MgZn7O8 (Cm), O 1s photoelectron line
functional: hybrid DFT (HSE06)
core-level binding energy referenced to the VBM: 527.22 eV

Cu2CdSiSe2S2 (C2), Se 3d photoelectron line, reference: 2H-NbSe2, in space group 194
functional: DFT (r2SCAN)
core-level binding energy referenced to the VBM: 54.35 eV
core-level binding energy shift: 1.25 eV
initial-state contribution to the core-level shift: 0.56 eV
screening correction to the initial-state core-level shift: 0.69 eV

rhombohedral lanthanum oxyfluoride, F 1s photoelectron line
functional: hybrid DFT (HSE06)
core-level binding energy referenced to the VBM: 681.31 eV

SnGe7Te8 (R3m), Sn 3d photoelectron line, reference: white tin, in space group 141
functional: DFT (r2SCAN)
core-level binding energy referenced to the VBM: 485.62 eV
core-level binding energy shift: 0.72 eV
initial-state contribution to the core-level shift: 0.30 eV
screening correction to the initial-state core-level shift: 0.43 eV

Bi2Fe4O9 (Pbam), O 1s core level, reference: IrO2, in space group 136
functional: DFT (r2SCAN)
core-level binding energy referenced to the VBM: 528.62 eV
core-level binding energy shift: -1.38 eV
initial-state contribution to the core-level shift: -2.22 eV
screening correction to the initial-state core-level shift: 0.84 eV

Hf3GeO8 (I-42m), Hf 4f core level, reference: hafnium, in space group 194
functional: DFT (r2SCAN)
core-level binding energy referenced to the VBM: 14.39 eV
core-level binding energy shift: 0.19 eV
initial-state contribution to the core-level shift: -1.74 eV
screening correction to the initial-state core-level shift: 1.92 eV

hexagonal gallium nitride, N 1s photoelectron line
functional: hybrid DFT (HSE06)
core-level binding energy referenced to the VBM: 394.70 eV

Cu2MgSiS4 (Pmn2_1), Si 2p photoelectron line, reference: silicon, in space group 227
functional: DFT (r2SCAN)
core-level binding energy referenced to the VBM: 101.16 eV
core-level binding energy shift: 2.37 eV
initial-state contribution to the core-level shift: 1.91 eV
screening correction to the initial-state core-level shift: 0.46 eV

Sr3Cu3(PO4)4 (P2_1/c), Cu 2p3/2 photoelectron line
functional: hybrid DFT (HSE06)
core-level binding energy referenced to the VBM: 929.00 eV

Mg2SnGeP4 (I-4), P 2p core level, reference: CoP, in space group 62
functional: DFT (r2SCAN)
core-level binding energy referenced to the VBM: 127.42 eV
core-level binding energy shift: -2.08 eV
initial-state contribution to the core-level shift: -2.58 eV
screening correction to the initial-state core-level shift: 0.50 eV

SrCuO2 (Cmcm), Sr 3d5/2 photoelectron line
functional: hybrid DFT (HSE06)
core-level binding energy referenced to the VBM: 130.07 eV

Li2TaNbO6 (R3), Nb 3d core level, reference: niobium, in space group 229
functional: DFT (r2SCAN)
core-level binding energy referenced to the VBM: 204.50 eV
core-level binding energy shift: 2.20 eV
initial-state contribution to the core-level shift: 0.37 eV
screening correction to the initial-state core-level shift: 1.83 eV